Calculations on a Mo(100)/LiF(100) junction with r2SCAN+rVV10 yield a minimum atom–atom distance between film and substrate of 2.51 Å and an interface dipole Δ of 2.07 eV. With r2SCAN+rVV10, we obtain for an AlInN2(100) [wurtzite (11-20)]/Si3Ge(110) [diamond structure (100)] junction a minimum atom–atom distance between film and substrate of 1.74 Å and an interface dipole Δ of -0.861 eV. With r2SCAN+rVV10, we obtain for a WC(10-10)/TaN(10-10) (P-6m2) junction a minimum atom–atom distance between film and substrate of 2.23 Å and a contact potential V_c of -0.0443 eV. Calculations on a Ni(100)/WO3(001) junction with r2SCAN+rVV10 yield a minimum atom–atom distance between film and substrate of 2.02 Å and an interface dipole Δ of -0.955 eV. Calculations on Fm-3m Ag(100) on Fm-3m Li3Sb(100) with r2SCAN+rVV10 yield a minimum atom–atom distance between film and substrate of 2.65 Å and an interface dipole Δ of 2.02 eV. Calculations on a WC(10-10)/SnSe(100) (Pnma) junction with r2SCAN+rVV10 yield a minimum atom–atom distance between film and substrate of 2.28 Å and an interface dipole Δ of 1.00 eV. Calculations on an Au(110)/GdScO3(001) junction with r2SCAN+rVV10 yield a minimum atom–atom distance between film and substrate of 2.16 Å and an interface dipole Δ of 0.316 eV. Calculations on a Pt(100)/ZnF2(101) junction, coincidence cell 4 with r2SCAN+rVV10 yield a minimum atom–atom distance between film and substrate of 2.20 Å and an interface dipole Δ of -0.331 eV. With r2SCAN+rVV10, we obtain for a Ni3Sn4(001)/MgO(100) junction a minimum atom–atom distance between film and substrate of 2.17 Å and an interface dipole Δ of 2.10 eV. With r2SCAN+rVV10, we obtain for a Cu(100)/YAlO3(100) junction a minimum atom–atom distance between film and substrate of 2.03 Å and an interface dipole Δ of 0.996 eV. Calculations on Cmcm V2B3(010) on Fm-3m MgO(100) with r2SCAN+rVV10 yield a minimum atom–atom distance between film and substrate of 2.10 Å and an interface dipole Δ of 2.69 eV. With r2SCAN+rVV10, we obtain for a Nb6C5(021)/MgF2(101) junction a minimum atom–atom distance between film and substrate of 2.12 Å and an interface dipole Δ of 0.166 eV. With r2SCAN+rVV10, we obtain for a MnPt(001)/MgO(100) junction a minimum atom–atom distance between film and substrate of 2.23 Å and an interface dipole Δ of 3.08 eV. Calculations on a ScPd3(111)/AlGaN2(100) [wurtzite (11-20)] junction with r2SCAN+rVV10 yield a minimum atom–atom distance between film and substrate of 2.13 Å and an interface dipole Δ of -0.149 eV. Calculations on a HfTe2(0001)/rhombohedral Al2O3(01-12) junction, coincidence cell 2 with r2SCAN+rVV10 yield a minimum atom–atom distance between film and substrate of 3.06 Å and an interface dipole Δ of -0.273 eV. With r2SCAN+rVV10, we obtain for P63/mmc Mg(0001) on P21/c Co2Al9(101) a minimum atom–atom distance between film and substrate of 2.48 Å and a contact potential V_c of -0.348 eV.